LAK on r²SCAN geometries run on amorphous InGaZnO4 quenched at 3 K/ps, O atom (bonded to 1 In and 2 Ga; 2.76 Å from the defect) at an O vacancy holding one H (charge -1; as H on metal; the missing O was bonded to 3 In; nearest metals In at 1.6 Å, In at 2.1 Å, In at 2.2 Å, Ga at 2.9 Å and Ga at 3.5 Å) (remark: such values missed their lab check; a learned potential made the glass; metals trap two of the electrons, and in HSE06 such forms are almost never as stable as charge +1) finished: quadrupole coupling C_Q of ¹⁷O = 4.45 MHz